Simulation summary

In experiments on TlI (Cmcm), the cohesive energy is 425 kJ/mol (heats of formation). In experiments on TlI (yellow rhombic, Cmcm), the density is 7.1 g/cm³. thallium(I) iodide (#194) was studied in r2SCAN+rVV10, where its D_calc equals 5.24 g/cm3 and its cohesive energy per atom equals 2.49 eV/atom. Within r2SCAN+U, Ho2CoPa4O14 (#5) is found to have a shear modulus μ of 71 GPa and an elastic modulus of 190 GPa.